formula; space group; theory; formation energy [eV per atom]
HfRhP; P-62m; MACE-MPA-0 (machine-learned potential); -1.18
Cd₂MgS₃; #44; PET-OMAD-S (machine-learned potential); -0.90